Calculated properties

formula  space group  system  theory  remark  result
SnBi2PbO6  R3, No. 146  -  DFT (PBEsol)  doubtful  hole effective mass mh* harmonically averaged over directions 3.243 m₀
NbPdCu4  F-43m, No. 216  B_i^×, simulation box of 24 atoms  DFT (r2SCAN)  -  DOS within ~0.4 eV of EF 0.448 states/eV per atom
MgRuNiAl  F-43m, No. 216  -  r2SCAN+rVV10  -  DOS within ~0.2 eV of EF 0.359 states/eV per atom; average vF 6.488 10⁵ m/s
ScTiNi  Pnma, No. 62  (001) surface, film 3.7 angstroms in thickness  r2SCAN+rVV10  -  specific surface energy 1.9 J/m2
Sc3Rh2In3  P-62m, No. 189  -  rMS-RPBEl  doubtful: it includes the strain energy of another functional's geometry  E_f -0.7 eV/atom
CoNi2  P-3m1, No. 164  (0001) surface, film 18.0 angstroms in thickness  rVV10  -  workfunction 5.1 eV
Ba4Sr3Ca2  C2/m, No. 12  (110) surface, film 12.5 angstroms in thickness  DFT (r2SCAN)  -  specific surface energy 0.4 J/m2
Ti2ZnSn  P4/mmm, No. 123  V_Sn^×, 32 atoms per supercell, pure elements as reference  hybrid DFT (HSE06)  doubtful: it includes the strain energy of another functional's geometry  defect formation enthalpy ΔHf 3.6 eV
NbRh4Al5  P4/mmm, No. 123  (110) surface, film 8.3 angstroms in thickness  DFT (r2SCAN)  -  workfunction 4.7 eV
Ba2CaIn2Sb4  C2/m, No. 12  -  DFT (PBEsol)  -  DOS within ~0.2 eV of EF 0.210 states/eV per atom
RuPdP  F-43m, No. 216  -  MACE-MPA-0 (machine-learned potential)  -  lowest zone-center optical phonon frequency (negative if imaginary) 216.7 cm⁻¹
MoPt3Ni3  P63/m, No. 176  (0001) surface, film 10.7 angstroms in thickness  DFT (PBEsol)  -  specific surface energy 2.1 J/m2
HfPdAu2  Pmmn, No. 59  (001) surface, film 10.0 angstroms in thickness  DFT-LDA  doubtful: it includes the strain energy of another functional's geometry  specific surface energy 1.8 J/m2
V2MnPd8  -  (100)-cut slab, slab thickness of about 13 Å, indexed in the ordered cell, Pd atoms nearest the surface replaced with Ag  HSE12s  -  calculated electronic band gap 0.0 eV
CeAgAs2  P4/nmm  (100) surface, 6.1 Å film  DFT (PBEsol)  -  workfunction 3.9 eV
BaSrRhH5  Imm2, No. 44  -  DFT-LDA  doubtful: it includes the strain energy of another functional's geometry  excess enthalpy over a mechanical mixture of I4mm Sr2RhH5 and I4mm Ba2RhH5 10.36 meV per atom
PbSnSeTe  Pmm2, No. 25  -  SG4  -  E_f -0.4 eV/atom
hexagonal Li3Sb  -  V_Li^× (9-fold site), 24-atom supercell at +2.4% equibiaxial strain parallel to (0001), Sb-rich growth conditions  PET-OMat-S+D3(BJ) (machine-learned potential)  -  defect formation enthalpy ΔHf 0.9 eV
ScHfZn2  P4/mmm, No. 123  (110) surface, film 9.2 angstroms in thickness  SevenNet-l3i5 (machine-learned potential)  -  specific surface energy 1.0 J/m2
SnZnO2  P-1, No. 2  (001) surface, film 4.4 angstroms in thickness  DFT (r2SCAN)  -  calculated minimum direct band gap 2.764 eV
AgInSe2  R-3m, No. 166  Bi_Se, dopant: Bi, 3.85%  DFT (PBEsol)  -  DOS within ~0.4 eV of EF 0.331 states/eV per atom
In2Ga3PAs4  Cm  Al substituting for In (next to 3 As and 1 P), 1 in 6  DFT (PBEsol)  -  substitution energy -0.6 eV
Mg3TiRh4  P4/mmm, No. 123  Cu_Rh, 1 out of 16  MACE-MPA-0 (machine-learned potential)  -  substitution energy 1.0 eV
LaNiO6I  P312, No. 149  (11-20) surface, film 10.4 angstroms in thickness  HSE12s  -  highest spin moment of any atom 1.146 Bohr magnetons